Formula	Space group	Case	Theory	Calculated electronic band gap [eV]
Hf2Co3Ge	-	(10-10) film, about 9 Å thick (on the ordered crystal's own axes), with Mn for the outermost Co	hybrid DFT (HSE06)	0.00
AgHgS	No. 12	-	HSE03	1.73